Calculated properties

Co2AgCu [Cm], (010) surface, 3.9 Å film; PBEsol; work function 4.5 eV
ordered Zr0.5Ti0.5N [Cmmm, no. 65], Sn_Ti (site 2 of 2), 25% Sn-doped; rSCAN; density of states within about 0.4 eV of the Fermi level 0.320 states/eV per atom
ordered Sc0.5Al0.5N, thin film exposing the (11-20) face, ~8 Å thick ({110} of the parent cubic lattice); HSE06; calculated smallest direct gap 2.013 eV
HfSeTe, neutral V_Te in a sheet, supercell of 36 atoms at an in-plane biaxial strain of +2%; PBE (remark: doubtful); work function 4.6 eV
(110) cubic BaCl2 surface, 15.5 Å thick layer; PBEsol; ionization energy 6.2 eV
HfSnO4 [Cmmm], (010) surface, 6.9 Å film; r2SCAN+rVV10; ionization energy 7.9 eV
AlCl3 [C2/m], sheet, 2 layers; PBE+D3(BJ); electron affinity 2.5 eV
InPb [C2/m, no. 12]; PBEsol; volume 28 Å³/atom